Calculated properties

Formula & Symmetry & Case & Theory & net magnetization [μB per atom] \\
\hline
CaEuFe4Si4 & Cmmm & - & PBEsol+SOC & 0.83 \\
Ta2Mn3Al & P4/mmm, #123 & -3.6% equibiaxial strain in (110) & rMS-RPBEl & 0.27 \\